First-principles data

1. cubic WMgSrBaO₆ (F4̄3m): r2SCAN with the gap of HSE06, with independent particles film extinction coefficient at 193 nm 1.20, film n at 193 nm 1.75
2. orthorhombic SnSe (Pnma): r2SCAN+rVV10 with the gap of HSE06, with independent particles film extinction coefficient at 193 nm 2.35, film n at 193 nm 1.10
3. Ag6CdGa (P4/mmm): r2SCAN, with independent particles film extinction coefficient at 193 nm 1.28, film n at 193 nm 1.06, layer thickness d (OD = 3, λ = 193 nm) 87 nm
4. orthorhombic Cu₂LaSb₂ (Cmcm): r2SCAN, with independent particles film extinction coefficient at 193 nm 2.11, film n at 193 nm 1.33, layer thickness d (OD = 3, λ = 193 nm) 52 nm
5. orthorhombic HfPbS₃ (Pnma): r2SCAN with the gap of HSE06, with independent particles film extinction coefficient at 193 nm 2.05, film n at 193 nm 2.00
6. orthorhombic PbCd₃Ho (Imma): r2SCAN, with independent particles film extinction coefficient at 193 nm 1.86, film n at 193 nm 0.57
7. WB4 (P63/mmc): r2SCAN, with independent particles film extinction coefficient at 193 nm 1.70, film n at 193 nm 2.72
8. Ca2Pd2Ga (C2/c): r2SCAN, with independent particles film extinction coefficient at 193 nm 1.42, film n at 193 nm 0.98
9. orthorhombic IrMnSi (Pnma): r2SCAN, with independent particles film extinction coefficient at 193 nm 1.81, film n at 193 nm 2.05
10. fcc Sn: r2SCAN+rVV10, with independent particles film extinction coefficient at 193 nm 2.03, film n at 193 nm 0.17, layer thickness d (OD = 3, λ = 193 nm) 60 nm
11. two-layer pseudowollastonite (CaSiO₃): r2SCAN with the gap of HSE06, with independent particles film extinction coefficient at 193 nm 0.00, film n at 193 nm 1.82
12. trigonal Ga₂Nb₃TaC₂ (P3m1): r2SCAN, with independent particles film extinction coefficient at 193 nm 2.44, film n at 193 nm 2.11, layer thickness d (OD = 3, λ = 193 nm) 43 nm
13. LiIn3Sb2Te2 (P-4m2): r2SCAN+rVV10 with the gap of HSE06, with independent particles film extinction coefficient at 193 nm 2.09, film n at 193 nm 1.31
14. tetragonal Ru₃Hf₂Y (P4/mmm): r2SCAN, with independent particles film extinction coefficient at 193 nm 2.62, film n at 193 nm 2.01, layer thickness d (OD = 3, λ = 193 nm) 40 nm
15. cubic Pd₇Mn (Fm3̄m): r2SCAN, with independent particles film extinction coefficient at 193 nm 1.62, film n at 193 nm 0.91
16. orthorhombic Co₅Ti₃ (Cmmm): r2SCAN, with independent particles film extinction coefficient at 193 nm 2.19, film n at 193 nm 0.88, layer thickness d (OD = 3, λ = 193 nm) 52 nm
17. In3Te2Se2 (C2/m): r2SCAN+rVV10, with independent particles film extinction coefficient at 193 nm 1.93, film n at 193 nm 1.25, layer thickness d (OD = 3, λ = 193 nm) 57 nm
18. tetragonal SnHgCu₂Te₄ (I4̄2m): r2SCAN+rVV10, with independent particles film extinction coefficient at 193 nm 2.07, film n at 193 nm 1.54
19. rhombohedral Sb₈Se₃ (R3̄m): r2SCAN+D4, with independent particles film extinction coefficient at 193 nm 1.63, film n at 193 nm 0.84
20. rhombohedral InBi₃Te₄ (R3̄m): r2SCAN+rVV10, with independent particles film extinction coefficient at 193 nm 1.32, film n at 193 nm 1.28
21. cubic Ni₇Mn (Fm3̄m): r2SCAN, with independent particles film extinction coefficient at 193 nm 1.89, film n at 193 nm 0.95
22. orthorhombic MgFeAl₆Si₂O₁₈B₂ (Pmc2₁): r2SCAN+U with the gap of HSE06, with independent particles film extinction coefficient at 193 nm 0.03, film n at 193 nm 1.82
23. Mg5CuAu6 (Immm): r2SCAN, with independent particles film extinction coefficient at 193 nm 1.39, film n at 193 nm 1.06
24. Mg3Rh3Sn (R-3m): r2SCAN, with independent particles film extinction coefficient at 193 nm 1.54, film n at 193 nm 1.32
25. CsZnBi (P4/nmm): r2SCAN+rVV10, with independent particles film extinction coefficient at 193 nm 1.58, film n at 193 nm 0.75
26. InTe (Fm-3m): r2SCAN+rVV10, with independent particles film extinction coefficient at 193 nm 1.58, film n at 193 nm 1.31
27. rhombohedral CoFe₇ (R3̄m): r2SCAN, with independent particles film extinction coefficient at 193 nm 1.61, film n at 193 nm 0.82
28. tetragonal Cu₂La₄F (I4/mmm): r2SCAN, with independent particles film extinction coefficient at 193 nm 1.48, film n at 193 nm 0.84
29. monoclinic Pd₂NiAgO₆ (C2/m): r2SCAN with the gap of HSE06, with independent particles film extinction coefficient at 193 nm 1.55, film n at 193 nm 1.90, layer thickness d (OD = 3, λ = 193 nm) 68 nm
30. YCo12B6 (R-3m): r2SCAN, with independent particles film extinction coefficient at 193 nm 2.11, film n at 193 nm 1.78
31. trigonal Pt₂ScLaGe₂ (P3̄m1): r2SCAN, with independent particles film extinction coefficient at 193 nm 2.00, film n at 193 nm 1.71, layer thickness d (OD = 3, λ = 193 nm) 54 nm
32. rhombohedral Al₃PtPd₃Si (R3): r2SCAN, with independent particles film extinction coefficient at 193 nm 1.80, film n at 193 nm 1.97, layer thickness d (OD = 3, λ = 193 nm) 59 nm